Calculated properties

Crystal & Space group & Theory & Result \\
\hline
SrCuGa2Si & Imm2 & r2SCAN meta-GGA & average interband contribution to Im(ε) in the 800–2500 nm range 22 \\
SrTaO3 & Imma, No. 74 & r2SCAN meta-GGA & unscreened intraband plasma energy 4.95 eV; lowest plasmon energy 2.18 eV; energy width of the transparent range above the plasmon 0.04 eV; −Re(ε)/Im(ε) at a wavelength of 633 nm 3.6; percentage of solar radiation absorbed by an opaque slab 36 %; visible light transmission (VLT) through a 10 nm film 88 % \\